DFT results

crystal  functional  remark  energy of the substitutional Al above the most stable state of Al there [eV]  energy of the pair of substitutional Al and a vacancy on Rh sites above the most stable state of Al there [eV]  energy of the Al interstitial or interstitialcy above the most stable state of Al there [eV]
Al grain boundary diffusion along the Σ9 (221)[1-10] symmetric tilt boundary in fcc Rh  DFT-PBEsol  the same calculation in r2SCAN missed its lab check  0.00  1.35  1.01